| Compound | Symmetry | Case | Functional | Result |
|---|---|---|---|---|
| NiRh4Si2 | R-3m | (01-15) surface | DFT (r2SCAN) | surface formation energy 2.05 J m⁻² |
| TiMoB2 | Pmc21 | - | DFT (r2SCAN) | modulus of elasticity in shear 223.8 GPa; Young's modulus 528 GPa |